Task: estimate the hybrid DFT (HSE06) result for the (100) surface of orthorhombic Si2GeSn (Ama2) (10.0 Å film with H-terminated surfaces).
Answer: computed band gap 1.39 eV

Task: estimate the DFT (PBEsol) result for the (101) surface of tetragonal Ca5Ag4Zn (P4/mmm) (3.6 Å thick).
Answer: computed band gap 0.00 eV

Q: What does HISS give for the (0001) surface of Pd2TeSe6 (P-31m) (4.8 Å film)?
A: The computed band gap is 0.93 eV.

Q: What does r²SCAN+D3(BJ)-ATM+SOC give for hexagonal TaNb3Zn12 (P-6m2)?
A: The computed band gap is 0.00 eV.

Q: What does DFT (PBEsol) give for a (10-10) film of MoPd5 (about 8 Å thick ({11-20} on the underlying hexagonal axes), with Pt for the outermost Pd)?
A: The computed band gap is 0.00 eV.

Task: estimate the hybrid DFT (HSE06) result for a (100)-oriented film of TiGeO4 (about 9 Å thick, orientation given in the ordered crystal's axes, with tin in place of the outermost titanium).
Answer: computed band gap 3.28 eV

Task: estimate the HSEsol result for the (110) surface of cubic radium fluoride (Fm-3m) (11.2 Å thick).
Answer: computed band gap 6.83 eV

Task: estimate the HSE12 result for rhombohedral OsTlO3 (R-3).
Answer: computed band gap 0.33 eV